Computed values

formula; space group; case; method; remark; result
Sr4Y2Fe2O9; Fmmm; -; PBE+U; -; mean atomic volume 17.3 Å³ per atom
SbBP2; P-3m1; -; rev-vdW-DF2; without LO-TO splitting; top zone-centre optical mode 781 cm^-1
trigonal Al₃AsSb₂; P3m1; -3% biaxial strain parallel to (101̄0), zero out-of-plane strain; PBEsol; -; "mh* (harmonic average over directions) 0.208 m_0; E_strain 23.16 meV atom⁻¹; average in-plane normal stress (+ tensile, − compressive) -4.791 GPa"
rhombohedral In₄P₂AsSb; R3m; -; r2SCAN+D3(BJ)-ATM+SOC; -; enthalpy of formation -0.29 eV/atom
orthorhombic NaYZr₂O₆; Amm2; under an applied pressure of 6 GPa; PBE; -; mean atomic volume 13.6 Å³ per atom
rhombohedral NaHgBr₂; R3̄m; at the lattice parameters of NaAuBr₂; PBEsol; -; "electronic density of states near the Fermi level (within about 0.2 eV) 0.783 states/eV per atom; average vF 2.492 10⁵ m/s"
trigonal InGaNAs; P3m1; (112̄0) in-plane biaxial strain of +1%; r²SCAN; -; "lattice constant a 3.788 Å; unit-cell edge length c 6.242 Å; ρ_calc 5.907 g/cm³; average distance from each atom to its closest neighbor 2.144 Å; d_min(As–first shell) 2.390 Å; longest As bond length in the first coordination shell 2.667 Å"
LuScTa2O8; P2; +2.25% uniaxial strain along [001], other dimensions held; PBE; -; "average distance from each atom to its closest neighbor 1.990 Å; d_min(Lu–first shell) 2.203 Å; longest Lu bond length in the first coordination shell 2.300 Å"